Computed values

[r2SCAN+rVV10] freestanding (001)-oriented Hf0.5Zr0.5O2 thin film 6 cation layers thick, cut from the ferroelectric orthorhombic Pca2_1 phase, polar axis c, Hf and Zr in alternate planes, 1×2 cell, with 2 × (OH⁻ added on the positive face and H⁺ added on the negative face), doped with 1 Be for Hf and 1 O vacancy per 53 Å² cell, dopants in the middle layers (remark: not checked against measurements; the doped film is only metastable; includes a rearrangement of a face): Be solution energy with wurtzite BeO as the Be source and monoclinic HfO2 as the sink = 2.140 eV per Be
[HSE06+D3(BJ)] O vacancy near the interface of amorphous Al2O3 on monolayer WSe2, 1.7 Å into the amorphous Al2O3 from interface 1, at a site bonded to 3 Al (remark: one site in one model; not converged with the cell's size; a lower structure may be missing; this method missed its lab check; includes rebonding): configuration coordinate displacement ΔQ for the +2/0 transition = 13.1 amu^½ Å
[RPBE] a 3-atom Pd cluster on bare TiC(100), unreacted with the surface (remark: the same calculation in r2SCAN+rVV10 missed its lab check): energy of the heaped or upright form relative to the flat-lying form = 1.44 eV
[rev-vdW-DF2] Nb6 on S-deficient monolayer MoS2 (freestanding, one S vacancy per 16 top S sites), lowest form found, unreacted with the surface (remark: the same calculation in r2SCAN+rVV10 missed its lab check; each separated part has a vacancy of its own; rests on an intact structure that is metastable against reacting with the surface): energy released per atom when isolated adatoms aggregate into the cluster (positive if exothermic) = -0.28 eV, energy cost of splitting off one atom as an isolated adatom = 0.32 eV, fragmentation energy into adsorbed clusters of 4 and 2 atoms = 0.57 eV, fragmentation energy into adsorbed clusters of 3 and 3 atoms = 1.53 eV
[binary-encounter-Bethe (BEB) theory on G0W0 levels//ωB97X-D3(BJ)] gaseous SnMe3Ph, name: trimethyl(phenyl)tin (remark: not checked against measurements): electron energy at the peak of the ionisation cross section = 68 eV
[DFT (r2SCAN)] amorphous form of In2O3, O atom (bonded to 4 In; 2.98 Å from the defect) at an O vacancy holding two H (charge 0; as two H on metals; the missing O was bonded to 3 In; nearest metals In at 2.2 Å, In at 2.3 Å, In at 2.4 Å, In at 3.2 Å and In at 3.2 Å) (remark: such values missed their lab check; a learned potential made the glass): C_Q(¹⁷O) = 3.70 MHz, quadrupolar asymmetry parameter η_Q = 0.52
[RPBE//r2SCAN+rVV10] Ge(001)-2x1:H, reaction AsH3(g) + H* → AsH2* + H2(g) (exchange with a surface group; the two bonds swap partners) at a surface Sn atom next to Ge, 2.56 nm² cell (remark: not checked against measurements): adsorption energy of the reactant before it reacts (negative values mean binding) = 0.18 eV, reaction energy from separated reactants to separated products = -0.51 eV, reaction energy to the adsorbed product state, referenced to the separated reactants, before desorption = -0.38 eV, energy needed to release the adsorbed product into the gas phase = -0.14 eV
[hybrid DFT (HSE06)] an O vacancy in amorphous Ga-Sn-Zn oxide (Ga:Sn:Zn = 1:2:4), Fermi level at the conduction band minimum, against ½O2 (remark: a learned potential made the glass; not checked against measurements; some of its traps are shallow in r2SCAN, and may ionise in a larger cell): SD of E_form over sites (charge state 0) = 0.64 eV
[harmonic transition-state theory on RPBE//rev-vdW-DF2] reaction Ni(CH2CHCH2)(Cp)* → Ni(Cp)* + CH2CHCH2* on Si-terminated NiSi2(111) precovered with 2.6 N(CH3)2 per nm², 1.15 nm² cell (remark: may be too fast, as any rise to the separated fragments isn't counted; the reactant is unbound in this method, so this means little): log10 of the forward rate constant in s⁻¹ at 200 °C = 10.4, log10 of the forward rate constant in s⁻¹ at 300 °C = 11.0, log10 of the forward rate constant in s⁻¹ at 400 °C = 11.4
[DD-PBE0 on HSE06 geometries] theta-Al2O3, Ga substituting for Al complexed with an Al-site vacancy, charge -2, spin 1/2, on the Al site with 4 O at a mean 1.77 Å and the Al site with 4 O at a mean 1.77 Å, about C1 symmetry, nucleus: Al with 6 O at 1.85 to 2.02 Å, 1.9 Å from the atom with the most spin (remark: the isotropic part lacks core polarization): a_iso(²⁷Al) = -24.0 MHz, b(²⁷Al) = (A_∥ − A_iso)/2 = 1.17 MHz
[hybrid DFT (HSE06)] N3≡Ga• + OH near the polar-face SiO2/GaN interface, 0.6 Å into the GaN from interface 1, the Ga face, (0001), of GaN against SiO2 (remark: one site in one model; a metastable level; a lower structure may be missing; the passivant also bonds to other atoms; its depth differs with its charge; this method missed its lab check): energy of the +2/+1 transition level relative to the valence-band edge of GaN = 0.00 eV
[DD-PBE0 on HSE06 geometries] wurtzite AlN [P63mc], Cr substituting for Al, charge -2, spin 5/2, about C3v symmetry, nucleus: Cr with 4 N at 2.13 to 2.15 Å, part of the defect and with the most spin (remark: not checked against measurements): eQV_zz/h at the ⁵³Cr nucleus = 2.62 MHz